First-principles data

Calculations on the (110) facet of CoAgAl2 in Fm-3m, no. 225 (6.4 Å thick film) with GGA-PBEsol yield a work function of 4.69 eV.
With r²SCAN, we obtain for a substitutional zinc impurity at the manganese site (Zn_Mn) (site 2 of 2) in Mn3CuAl4 in P4/mmm, no. 123 (1 out of 12) (remark: doubtful) a ΔE_sub of 0.73 eV.